{"compound": "Co", "space_group": "Fm3̄m, no. 225", "system": "unsupported Ø 0.73 nm nanowire with [100] axial orientation, made, 14 atoms per period", "method": "RPBE on rescaled PBEsol geometries", "g(EF), electronic density of states per atom at the Fermi level [states/(eV atom)]": 1.02}
{"compound": "free pair of neutral silicon and rhodium atoms", "system": "lowest-energy electronic solution found, vs. two non-interacting atoms", "method": "scalar-relativistic Hartree-Fock", "remark": "not checked against measurements", "E_int at R = 0.2 Å [eV]": 11313.8, "E_int at R = 0.25 Å [eV]": 6934.0, "E_int at R = 0.3 Å [eV]": 4560.9, "E_int at R = 0.35 Å [eV]": 3180.1, "E_int at R = 0.4 Å [eV]": 2263.4, "E_int at R = 0.45 Å [eV]": 1617.4}